First-principles data

Formula	Symmetry	Functional	Result
Nb1 Pd1 Pt6	#69	r²SCAN	electrons per atom (filled shells, Nb 4d) 4.0; band centre from the Fermi level (filled shells, Nb 4d) -3.55 eV; electrons per atom (filled shells, Pd 4d) 9.2; band centre from the Fermi level (filled shells, Pd 4d) -3.22 eV; electrons per atom (filled shells, Pt 5d) 8.9; band centre from the Fermi level (filled shells, Pt 5d) -3.45 eV
Cu1 O1 Pm1 S1	#129	r²SCAN	electrons per atom (filled shells, Pm 5d) 1.4; band centre from the valence band top (filled shells, Pm 5d) -4.05 eV; electrons per atom (filled shells, Cu 3d) 9.8; band centre from the valence band top (filled shells, Cu 3d) -2.08 eV; electrons per atom (filled shells, O 2p) 4.8; band centre from the valence band top (filled shells, O 2p) -3.53 eV
VC10O6N3H8	#5	r²SCAN+rVV10	electrons per atom (filled shells, V 3d) 3.0; band centre from the valence band top (filled shells, V 3d) -2.63 eV; electrons per atom (filled shells, C 2p) 2.6; band centre from the valence band top (filled shells, C 2p) -4.99 eV; electrons per atom (filled shells, O 2p) 4.7; band centre from the valence band top (filled shells, O 2p) -2.36 eV
Ge2 Ni1 Y3 Zn3	#189	r²SCAN	electrons per atom (filled shells, Y 4d) 2.3; band centre from the Fermi level (filled shells, Y 4d) -2.26 eV; electrons per atom (filled shells, Ni 3d) 8.9; band centre from the Fermi level (filled shells, Ni 3d) -1.62 eV; electrons per atom (filled shells, Zn 3d) 9.9; band centre from the Fermi level (filled shells, Zn 3d) -7.21 eV
Fe1 Mn2 Na2 O12 P3	#5	r²SCAN+U	electrons per atom (filled shells, O 2p) 5.1; band centre from the valence band top (filled shells, O 2p) -4.46 eV
Eu1 La3 O14 Zr4	#166	r²SCAN	electrons per atom (filled shells, La 5d) 1.1; band centre from the valence band top (filled shells, La 5d) -2.50 eV; electrons per atom (filled shells, La 4f) 0.2; band centre from the valence band top (filled shells, La 4f) -1.45 eV; electrons per atom (filled shells, Eu 5d) 1.0; band centre from the valence band top (filled shells, Eu 5d) -2.45 eV
Ga2 La3 Sc1	#72	r²SCAN	electrons per atom (filled shells, Ga 4s) 1.2; band centre from the Fermi level (filled shells, Ga 4s) -5.84 eV; electrons per atom (filled shells, Ga 4p) 2.3; band centre from the Fermi level (filled shells, Ga 4p) -1.25 eV
LaSc2NiIr2Sn3	Amm2	r²SCAN	electrons per atom (filled shells, Ni 3d) 8.9; band centre from the Fermi level (filled shells, Ni 3d) -2.12 eV; electrons per atom (filled shells, Ir 5d) 8.2; band centre from the Fermi level (filled shells, Ir 5d) -2.49 eV; electrons per atom (filled shells, Sn 5s) 1.4; band centre from the Fermi level (filled shells, Sn 5s) -7.88 eV
Hf2 Nb2 Zn1	#139	r²SCAN	electrons per atom (filled shells, Hf 5d) 3.2; band centre from the Fermi level (filled shells, Hf 5d) -1.71 eV; electrons per atom (filled shells, Nb 4d) 4.4; band centre from the Fermi level (filled shells, Nb 4d) -1.65 eV; electrons per atom (filled shells, Zn 3d) 9.9; band centre from the Fermi level (filled shells, Zn 3d) -7.23 eV
Sc1 Ti1 Zr4	#15	r²SCAN	electrons per atom (filled shells, Sc 3d) 1.8; band centre from the Fermi level (filled shells, Sc 3d) -1.04 eV; electrons per atom (filled shells, Zr 4d) 3.2; band centre from the Fermi level (filled shells, Zr 4d) -1.26 eV; electrons per atom (filled shells, Ti 3d) 2.8; band centre from the Fermi level (filled shells, Ti 3d) -1.15 eV
Ba8 Cu3 In4 N5	#71	r²SCAN+rVV10	electrons per atom (filled shells, Ba 5p) 5.9; band centre from the Fermi level (filled shells, Ba 5p) -13.50 eV; electrons per atom (filled shells, Cu 3d) 9.5; band centre from the Fermi level (filled shells, Cu 3d) -3.32 eV; electrons per atom (filled shells, In 5s) 1.4; band centre from the Fermi level (filled shells, In 5s) -4.94 eV
I4 Li1 Tl1	#82	r²SCAN+rVV10	electrons per atom (filled shells, Tl 6s) 1.3; band centre from the valence band top (filled shells, Tl 6s) -6.03 eV; electrons per atom (filled shells, Tl 6p) 1.6; electrons per atom (filled shells, I 5p) 5.3; band centre from the valence band top (filled shells, I 5p) -1.28 eV
Fr2AgCmCl6	#225	r²SCAN+rVV10	electrons per atom (filled shells, Ag 4d) 9.9; band centre from the valence band top (filled shells, Ag 4d) -1.72 eV; electrons per atom (filled shells, Cm 6d) 1.8; electrons per atom (filled shells, Cm 5f) 7.1; band centre from the valence band top (filled shells, Cm 5f) -2.00 eV; electrons per atom (filled shells, Cl 3p) 5.5
Mn1 O6 Ta1 Zn2	#1	r²SCAN+U	electrons per atom (filled shells, Zn 3d) 9.9; band centre from the valence band top (filled shells, Zn 3d) -5.07 eV; electrons per atom (filled shells, Mn 3d) 4.9; band centre from the valence band top (filled shells, Mn 3d) -3.64 eV; electrons per atom (filled shells, Ta 5d) 2.3; band centre from the valence band top (filled shells, Ta 5d) -4.71 eV
Ag2 K2 S4 Si1	#70	r²SCAN	electrons per atom (filled shells, K 3p) 6.0; band centre from the valence band top (filled shells, K 3p) -13.39 eV; electrons per atom (filled shells, Ag 4d) 9.8; band centre from the valence band top (filled shells, Ag 4d) -3.22 eV; electrons per atom (filled shells, Si 3p) 2.2; electrons per atom (filled shells, S 3p) 4.9
B2 Ga1 Ni5 Sc2	#127	r²SCAN	electrons per atom (filled shells, Sc 3d) 1.9; band centre from the Fermi level (filled shells, Sc 3d) -2.89 eV; electrons per atom (filled shells, Ni 3d) 8.8; band centre from the Fermi level (filled shells, Ni 3d) -2.68 eV; electrons per atom (filled shells, Ga 4s) 1.2; band centre from the Fermi level (filled shells, Ga 4s) -7.33 eV